Calculated properties

rhombohedral Nb₂Mo₂C₃ (space group R3̄m), m/n superlattice, m = 2, n = 2 | r2SCAN+SOC | density of states within about 0.4 eV of the Fermi level: 0.440 states/eV per atom
triclinic Ag₂SnAsSe₄ (space group P1) | GGA-PBEsol | density of states within about 0.4 eV of the Fermi level: 0.371 states/eV per atom
hexagonal SrAuAs (space group P6₃/mmc) | r²SCAN | energy of formation: -1.07 eV/atom
Ti3Ge (space group Cmcm) | r²SCAN | volume: 15.9 Å³/atom
hexagonal TaMoC₂ (space group P6̄m2), m/n superlattice, m = 1, n = 1 | HSE | calculated band gap: 0.00 eV
NbS₂H, ultrathin sheet, two monolayers stacked with a 180° twist, sulfur above niobium | HSE06+D3 | ionization energy: 6.83 eV
orthorhombic ordered Hf₀.₅Zr₀.₅TiIr (space group Imm2), m/n superlattice, m = 1, n = 1 | r²SCAN | mean distance from Hf to its 16 nearest neighbours: 3.134 Å
trigonal ordered SrNiCuSi₀.₅Ge₀.₅ (space group P3m1), m/n superlattice, m = 1, n = 1 | TASK | density of states within about 0.4 eV of the Fermi level: 0.390 states/eV per atom